conversion of HF + Si(OH)$_{3}$(Si(GeH$_{3}$)$_{3}$) to SiF(OH)$_{3}$ + SiH(GeH$_{3}$)$_{3}$ in water, undissociated molecules at 1 mol/L in pure water, no explicit solvent | ωB97M-V/C-PCM//B3LYP-D4 (remark: checked against only a few measurements) | Gibbs energy of reaction at 25 °C -151.0 kJ/mol
conversion of In(OH)$_{2}$(NHInF$_{2}$(H$_{2}$O))(H$_{2}$O) into In(OH)$_{2}$(NH$_{2}$)(H$_{2}$O) and InF$_{2}$(OH)(H$_{2}$O) by reaction with H$_{2}$O in water, undissociated molecules at 1 mol/L in pure water, no explicit solvent | ωB97M-V/SMD//B3LYP-D4 (remark: checked against only a few measurements) | Gibbs energy of reaction at 25 °C 11.2 kJ/mol | electronic energy of reaction 38.4 kJ/mol
reaction Br$_{2}$ + Cd(OH)(TeH)(H$_{2}$O)$_{2}$ → TeHBr + CdBr(OH)(H$_{2}$O)$_{2}$ in aqueous solution, undissociated molecules at 1 mol/L in pure water, no explicit solvent | LC-ωPBE-D3(BJ)/SMD//B3LYP-D4 (remark: checked against only a few measurements) | Gibbs energy of reaction at 25 °C -153.7 kJ/mol
reaction SiH$_{3}$(NH$_{2}$) + H$_{2}$O → SiH$_{2}$(OH)(NH$_{2}$) + H$_{2}$ in aqueous solution, undissociated molecules at 1 mol/L in pure water, no explicit solvent | DLPNO-CCSD(T)/CBS//B3LYP-D4 plus ωB97M-V/SMD solvation (remark: checked against only a few measurements) | Gibbs energy of reaction at 25 °C -80.6 kJ/mol